First-principles data

CsIrTe2 (space group P-3m1) | SevenNet-l3i5 (machine-learned potential) | isotropic shear modulus μ (Hill approximation): 18.17 GPa | E_Hill: 47.47 GPa | elastic stiffness coefficient c11: 71.09 GPa | elastic stiffness coefficient c12: 27.82 GPa | elastic stiffness coefficient c13: 25.31 GPa | elastic stiffness coefficient c33: 68.24 GPa
Ga5P4As (space group I-4m2) | GFN1-xTB (tight binding) | isotropic shear modulus μ (Hill approximation): 37.44 GPa | E_Hill: 94.60 GPa | elastic stiffness coefficient c11: 123.0 GPa | elastic stiffness coefficient c12: 28.04 GPa | elastic stiffness coefficient c13: 49.00 GPa | elastic stiffness coefficient c33: 101.6 GPa
Cd2Hg2SeS3 (space group C2) | Stillinger-Weber (force field) | isotropic shear modulus μ (Hill approximation): 30.01 GPa | E_Hill: 77.41 GPa | highest zone-center phonon frequency of the computed cell: 361.4 cm-1 | formation energy referenced to the I-42d phases of CdHgSe2 and CdHgS2: 2.628 meV atom⁻¹ | Poisson's ratio from the Hill-averaged bulk and shear moduli: 0.290 | longitudinal sound speed in the polycrystalline material: 3.957 km s⁻¹
ordered Sc0.875Ga0.125N (space group I4/mmm) | SevenNet-l3i5+D3(BJ) (machine-learned potential) | isotropic shear modulus μ (Hill approximation): 138.7 GPa | E_Hill: 341.2 GPa | elastic stiffness coefficient c11: 391.7 GPa | elastic stiffness coefficient c12: 115.9 GPa | elastic stiffness coefficient c13: 123.2 GPa | elastic stiffness coefficient c33: 386.7 GPa
ordered In0.8Ga0.2Sb (space group I-4) | PET-OMat-S (machine-learned potential) | isotropic shear modulus μ (Hill approximation): 18.59 GPa | E_Hill: 47.91 GPa | elastic stiffness coefficient c11: 58.01 GPa | elastic stiffness coefficient c12: 25.03 GPa | elastic stiffness coefficient c13: 30.01 GPa | elastic stiffness coefficient c33: 53.82 GPa
ScZrTaO6 (space group P42nm) | MACE-MPA-0+D3(BJ) (machine-learned potential) | isotropic shear modulus μ (Hill approximation): 88.54 GPa | E_Hill: 231.5 GPa | elastic stiffness coefficient c11: 247.6 GPa | elastic stiffness coefficient c12: 182.3 GPa | elastic stiffness coefficient c13: 135.6 GPa | elastic stiffness coefficient c33: 419.2 GPa
LaHI2 (space group R3m) | PET-MAD-S 1.6+D3(BJ) (machine-learned potential) | isotropic shear modulus μ (Hill approximation): 13.23 GPa | E_Hill: 32.91 GPa | elastic stiffness coefficient c11: 66.66 GPa | elastic stiffness coefficient c12: 16.16 GPa | elastic stiffness coefficient c13: 6.39 GPa | elastic stiffness coefficient c33: 25.32 GPa
Ti2FeB6 (space group R-3m) | PET-OMat-S (machine-learned potential) | isotropic shear modulus μ (Hill approximation): 186.4 GPa | E_Hill: 444.1 GPa | elastic stiffness coefficient c11: 551.5 GPa | elastic stiffness coefficient c12: 121.0 GPa | elastic stiffness coefficient c13: 107.4 GPa | elastic stiffness coefficient c33: 407.0 GPa